DFT results

r2SCAN meta-GGA predicts that NiCoSi (space group C2/m, no. 12) has a volume of 10.6 Å³/atom. DFT (PBEsol) predicts that the (210) surface plane of CuLiSi (space group Pnma, no. 62) has a work function of 3.13 eV. r2SCAN meta-GGA predicts that Mg$_4$P$_6$ON$_{12}$ (space group I-43m, no. 217) has a density of 2.94 g/cm³, an energy above competing phases of -44 meV/atom and a cohesive energy of 4.88 eV/atom. HSE06+D3 gives ThSeS (space group F-43m, no. 216) a net moment of 0.00 μB/atom. r2SCAN+rVV10 gives Al$_4$As$_2$S$_3$ (space group Cc, no. 9) a shear modulus of 31 GPa and a Young's modulus of 77 GPa. r2SCAN meta-GGA predicts that the (10-10) surface plane of Mn$_2$AgLaSr$_3$O$_9$ (space group P321, no. 150) has an ionization energy of 5.16 eV. r2SCAN+U+rVV10 gives MnZrF$_6$·5H$_2$O (space group C2, no. 5) an energy of formation of -1.99 eV/atom. r2SCAN meta-GGA gives Zn$_2$HfAs$_2$I$_2$ (space group P-3m1, no. 164) a volume of 28.9 Å³/atom.